At the HISS level, Ta5Mn4Fe (P4/mmm) shows an average DOS within approximately ±0.2 eV of the Fermi level of 0.218 states/eV per atom, a spin polarisation in the vicinity of the Fermi level of 37.88 % and a max. atomic spin moment ms of 1.985 μB.
According to LDA, MgYCo2Cu2 intermetallic (Imm2) (remark: doubtful: it includes the strain energy of another functional's geometry) has a ΔE_mix vs. F-43m MgYCu4 and F-43m MgYCo4 of 26.59 meV per atom.
According to r2SCAN, the (10-10) surface of Y3CoAl3Sn2 intermetallic (P-62m) (d_slab = 6.2 Å) has a ⟨dNN⟩ of 2.741 Å, a film thickness (nucleus to nucleus) of 4.676 Å and a minimum atomic pair distance r_min of 2.581 Å.
According to HSE06, an aluminum-for-gallium substitution (Al_{Ga}) (site 1 of 3) in Sr2Ir3AuGa4 intermetallic (C222) (substituted fraction x = 1/12) has an average DOS within approximately ±0.4 eV of the Fermi level of 0.379 states/eV per atom.
According to PBEsol, Sc substituting for Y (10-fold site) in Y3Pd2 (R-3) (1 in 18) has an average DOS within approximately ±0.4 eV of the Fermi level of 1.004 states/eV per atom.
At the PBEsol level, La7YCo3 intermetallic (P3) shows a cell parameter a of 7.679 Å and a cell length c of 6.340 Å.
At the SG4 level, NbWCo3Ni3 intermetallic (Amm2) shows an average DOS within approximately ±0.4 eV of the Fermi level of 0.721 states/eV per atom.
According to TM, a (10-10) film of potassium aluminum fluoride K2AlF6 (~10 Å thick, indexed on the ordered crystal's axes, outermost K replaced by Rb) has an average DOS within approximately ±0.2 eV of the Fermi level of 1.497 states/eV per atom.
At the HSE06 level, the titanium cadmium carbide Ti2CdC (P63/mmc) shows an average DOS within approximately ±0.4 eV of the Fermi level of 0.416 states/eV per atom.
At the r2SCAN+rVV10 level, neutral antisite tin on the germanium sublattice (Sn_{Ge}) (site 8 of 9) in tin germanide Sn7Ge9 (P1) (32-atom host supercell, Sn-rich regime) (remark: doubtful: it includes the strain energy of another functional's geometry) shows a formation energy E_f of -0.05 eV.
According to r2SCAN, La2O3-type U2N3 (remark: doubtful: it includes the strain energy of another functional's geometry) has an enthalpy of formation of -1.71 eV/atom. Experimentally, U2N3 (Ia-3) has a formation enthalpy of -169.4 kcal/mol (298 K, dissociation pressure).
According to PBEsol, PbSnIn2Pt4Ba4Ge8 (I4mm) has an atomic volume of 23.1 Å^3/atom.
According to PBEsol, Bi substituting for In in wurtzite InN (P63mc) (1 in 18) has a substitution energy of 1.87 eV.
According to r2SCAN, the (11-20) surface of zirconium vanadium carbide Zr2VC (P63/mmc) (d_slab = 8.0 Å) (remark: doubtful) has a ⟨dNN⟩ of 2.264 Å, a film thickness (nucleus to nucleus) of 6.581 Å and a minimum atomic pair distance r_min of 2.132 Å.
According to vdW-DF-cx, a vanadium-for-silicon substitution in CdI2-type SiS2 (P-3m1) (substituted fraction x = 1/9) has a total spin magnetic moment of the cell of 1 μB and a max. atomic spin moment ms of 1.019 μB.
According to r2SCAN+D3(BJ)-ATM, a neutral missing aluminum atom (V_{Al}) in titanium niobium aluminum carbide Ti3Nb2Al2C3 (R-3m) (calculated in a cell of 40 atoms) has an average DOS within approximately ±0.4 eV of the Fermi level of 0.406 states/eV per atom.